First-principles data

crystal	space group	system	theory	remark	result
Si solute at a Σ7 (111) twist boundary in fcc Cu	-	one solute atom per 1.16 nm²	RPBE	the same calculation in r2SCAN missed its lab check	segregation energy at the preferred site with respect to the substitutional position in bulk Cu (negative = exothermic) -0.09 eV
cyclo[CH(SiH₂)CHCHCHCH](a) → Cp(a) + SiH₂(a) step on a Ti₅Si₃(0001) slab with mixed Si–Ti termination	-	-	rev-vdW-DF2	not checked against measurements; the program warned about an electronic state	reaction energy with each species adsorbed separately -1.04 eV
gaseous Sb4	-	name: tetraantimony	binary-encounter-Bethe (BEB) theory on Hartree-Fock orbitals with an ωB97M-V threshold	this method missed its lab check	maximum total electron ionization cross section σ_max 21.5 Å²
AlN(10-10), with one OH on each top Al and one H on each top N, after replacing 6.5 OH per nm² by Br	-	reaction OH(surface) + HBr(g) → Br(surface) + H2O(g), 0.93 nm² cell	r²SCAN+rVV10	not checked against measurements; the starting surface has a lower form	mean energy of reaction for building up this coverage from zero 0.15 eV; interval-averaged reaction energy (coverage from 4.3/nm² to the current coverage) 0.47 eV
luzonite Ga₀.₇₅Al₀.₂₅As	P-43m	Pd substitutional on Al (PdAl), an ordered alloy, with the pure elements as reservoirs	r²SCAN with HSE06 band edges	not checked against measurements	defect formation enthalpy with the Fermi energy at midgap 2.37 eV; energetically most favorable charge state, Fermi level halfway between VBM and CBM -1 e
amorphous In-Zn oxide (In:Zn = 1:2)	-	In atom (bonded to 6 O at 2.08 to 2.33 Å), defect-free, quenched sample 7	LAK on r²SCAN geometries	such values missed their lab check, which had only other elements; a learned potential made the glass	¹¹⁵In C_Q 272 MHz
hydroxylated monoclinic ZrO₂ (-111) facet with 4.5 μ-OH groups per nm²	-	surface Zr atom (bonded to 6 O, and to N of the adsorbate; 1.4 Å below the adsorbate-free surface's top heavy atom) beside intact adsorbed Zr(NMe2)4, coverage 0.75 per nm²	r²SCAN ΔSCF on r²SCAN+rVV10 geometries	its lab check passed, but had no case like this; its calibration, in a metal, may not carry over; a bond of the surface opens; less sure for a transition metal in a compound	Zr 3d5/2 core ionization energy (relative to the vacuum level of the surface with no adsorbate, calibrated using one experimental peak) 186.01 eV
the reaction CH3CH2CH2CH* → CH3CH2CH2C* + H* on Rh(100)	-	-	rev-vdW-DF2	this method missed its lab check	Ea from the adsorbed reactant 0.03 eV